VSnSe4, nanosheet, -0.8% equibiaxial in-plane strain / SevenNet-0 (machine-learned potential) / total energy per atom referenced to zero strain 0.707 meV atom⁻¹ / mean in-plane 2D stress (positive = tensile) -0.366 N/m
cubic CsO4Cl, +1% uniaxial deformation along [110] / LDA / total energy per atom referenced to zero strain 0.128 meV atom⁻¹ / longitudinal stress in uniaxial tension (+) or compression (−) 0.235 GPa
Ca3AsSb in Pm-3m, +2.4% uniaxial strain along [110] / PBE+D3(BJ) / total energy per atom referenced to zero strain 2.829 meV atom⁻¹ / longitudinal stress in uniaxial tension (+) or compression (−) 1.207 GPa
rutile SnO2 in P42/mnm, +3% biaxial strain in the (001) plane / PBE / total energy per atom referenced to zero strain 16.03 meV atom⁻¹ / mean in-plane normal stress in the tension-positive convention 6.262 GPa
ZnHgS2 in P-4m2, +1.5% uniaxial strain along [100] / Stillinger-Weber (force field) / total energy per atom referenced to zero strain 1.325 meV atom⁻¹ / longitudinal stress in uniaxial tension (+) or compression (−) 1.274 GPa
GaAl4P5 in Cm, #8, +1% isotropic strain within the (001) plane / PET-OMAD-S+D3(BJ) (machine-learned potential) / total energy per atom referenced to zero strain 1.753 meV atom⁻¹ / mean in-plane normal stress in the tension-positive convention 1.403 GPa
PaIr3 in Pm-3m, -1.2% biaxial strain in the (001) plane / PET-MAD-S 1.6 (machine-learned potential) / total energy per atom referenced to zero strain 6.050 meV atom⁻¹ / mean in-plane normal stress in the tension-positive convention -4.820 GPa
Fe2PtNi in Pmmm, #47, +1.6% isotropic strain within the (010) plane / MACE-MPA-0 (machine-learned potential) / total energy per atom referenced to zero strain 4.007 meV atom⁻¹ / mean in-plane normal stress in the tension-positive convention 3.081 GPa
BaSrTi2O6 in Fm-3m, #225, -2.4% isotropic strain within the (110) plane / LDA / total energy per atom referenced to zero strain 19.22 meV atom⁻¹ / mean in-plane normal stress in the tension-positive convention -10.85 GPa
ScCu2InO4 in C2/m, #12, -3% isotropic strain within the (010) plane / SevenNet-l3i5 (machine-learned potential) / total energy per atom referenced to zero strain 21.13 meV atom⁻¹ / mean in-plane normal stress in the tension-positive convention -8.412 GPa
CdAlGaS4 in P2, #3, +2% [100] uniaxial strain, lateral dimensions fixed / SevenNet-0 (machine-learned potential) / total energy per atom referenced to zero strain 1.475 meV atom⁻¹ / longitudinal stress in uniaxial tension (+) or compression (−) 0.995 GPa
Ga2SbAs in Pmm2, #25, -1% isotropic strain within the (001) plane / MACE-MPA-0 (machine-learned potential) / total energy per atom referenced to zero strain 1.140 meV atom⁻¹ / mean in-plane normal stress in the tension-positive convention -0.696 GPa
ZnTe in P6_3mc, #186, -2% isotropic strain within the (0001) plane / Stillinger-Weber (force field) / total energy per atom referenced to zero strain 6.303 meV atom⁻¹ / mean in-plane normal stress in the tension-positive convention -1.869 GPa
YHf2Ta in Pmm2, -1.6% biaxial strain in the (001) plane / PET-OMat-S (machine-learned potential) / total energy per atom referenced to zero strain 4.574 meV atom⁻¹ / mean in-plane normal stress in the tension-positive convention -2.013 GPa
AlB3N4 in P3m1, #156, +1% isotropic strain within the (11-20) plane / PET-MAD-S 1.6 (machine-learned potential) / total energy per atom referenced to zero strain 3.499 meV atom⁻¹ / mean in-plane normal stress in the tension-positive convention 7.800 GPa
MnPt6Ni5 in P4/mmm, #123, -1% isotropic strain within the (001) plane / PBE (remark: doubtful) / total energy per atom referenced to zero strain 1.929 meV atom⁻¹
SnGeSSe3 in P3m1, +1% uniaxial strain along [1-100] / revPBE+D3(BJ) (remark: doubtful: it relaxed to a cell whose proportions differ from the given one's by over 8%) / total energy per atom referenced to zero strain 0.458 meV atom⁻¹ / longitudinal stress in uniaxial tension (+) or compression (−) 0.822 GPa
Ba2AgAuBi2 in P-6m2, #187, -3% uniaxial deformation along [0001] / PET-OMat-S (machine-learned potential) / total energy per atom referenced to zero strain 2.723 meV atom⁻¹ / longitudinal stress in uniaxial tension (+) or compression (−) -0.811 GPa
V5B2Si in I4/mcm, +1.6% biaxial strain in the (100) plane / PET-OMat-S (machine-learned potential) / total energy per atom referenced to zero strain 8.506 meV atom⁻¹ / mean in-plane normal stress in the tension-positive convention 7.389 GPa
MgScS2I in I-4m2, -1.5% biaxial strain in the (001) plane / r²SCAN / total energy per atom referenced to zero strain 2.261 meV atom⁻¹ / mean in-plane normal stress in the tension-positive convention -0.880 GPa
Sr2CaO3 in P-3m1, #164, -1.2% isotropic strain within the (0001) plane / PBE / total energy per atom referenced to zero strain 3.073 meV atom⁻¹ / mean in-plane normal stress in the tension-positive convention -2.354 GPa
SbVC2, nanosheet, +1.2% equibiaxial in-plane strain / r²SCAN / total energy per atom referenced to zero strain 4.757 meV atom⁻¹ / mean in-plane 2D stress (positive = tensile) 2.771 N/m
cubic ZnS, +1.5% [111] uniaxial strain, lateral dimensions fixed / MS2 / total energy per atom referenced to zero strain 1.724 meV atom⁻¹ / longitudinal stress in uniaxial tension (+) or compression (−) 2.085 GPa
zinc-blende CuCl, +1.5% isotropic strain within the (110) plane / GFN1-xTB (tight binding) / total energy per atom referenced to zero strain 2.059 meV atom⁻¹ / mean in-plane normal stress in the tension-positive convention 1.058 GPa